First-principles data

Compound  System  Functional  Remark  Force on the incident particle [eV/Å]  Distance between the projectile and the nearest F atom [angstrom]  Instantaneous projectile kinetic energy [eV]
Si(100)-2×1 fully covered by F-Si-Si-F dimers  one impact of a neutral 75 eV Ar atom, normal incidence, aimed 0.1 Å from the highest atom (F), path passing 0.11 Å from F 1.5 Å above the top and 0.60 Å from Si at the top, slab at 0 K, at peak force on the projectile  r²SCAN molecular dynamics  one trajectory, not a mean  80.3  1.13  27.63